First-principles data

When the recoil ejection of H2O from the surface of HCl-modified a-InGaZnO4 (6.0 HCl per nm² added to the bare surface) (COM kick to H2O along the outward normal, 1 O-Ga bond to slab, group's O at depth 1.87 Å from topmost atom, A_cell = 1.16 nm², T = 0 K) is calculated with RPBE on r2SCAN geometries (remark: not checked against measurements; a learned potential made the glass), the frozen-atom removal energy (to take neutral H2O far away with every atom frozen) is 1.87 eV.

We ran PBEsol on r2SCAN geometries on vacancy-mediated migration of Cd in NbAl3 in I4/mmm (substitutional on the Al site, paired with V_Al) (remark: not checked against measurements; activation energies built on it missed their lab check) and found that its migration barrier (within the (001) plane) is 0.95 eV, its upper bound on the migration barrier (in all three dimensions) is 1.35 eV and its top of the highest hop in which the guest moves (above the lowest guest-vacancy pair) is 0.95 eV.